compound & case & functional & nuclear quadrupole coupling constant (NQCC) of gallium-69 [MHz] & site spin magnetisation (Voronoi-cell integration) [electrons] \\
\hline
gallium(III) nitride (GaN) & W$_\text{i}$ defect, charge +1, spin 1/2, about Cs symmetry, nucleus: Ga with 4 N at 1.89 to 1.98 Å and 1 W at 2.57 Å, 2.57 Å from the atom with the most spin & DD-PBE0 on HSE06 geometries & -27.4 & 0.010 \\
β-gallium(III) oxide & Al$_\text{Ga}$-Mg$_\text{Ga}$ pair, charge 0, spin 1/2, on the Ga site with 6 O at a mean 2.00 Å and the Ga site with 6 O at a mean 2.00 Å, about C1 symmetry, nucleus: Ga with 4 O at 1.81 to 1.86 Å, 3.23 Å from the atom with the most spin & PBEsol on HSE06 geometries & 16.8 & -0.002 \\